First-principles data

| compound | case | theory | Cr–C distance to the 4 nearest C neighbors [Å] | Cr–C stretching force constant for the 4 nearest C neighbors [eV/Å²] |
|---|---|---|---|---|
| beta-SiC | Cr-on-Si substitution (Cr_Si), defect charge +1, spin magnetic moment 1 μB | r²SCAN | 1.90 | 11.4 |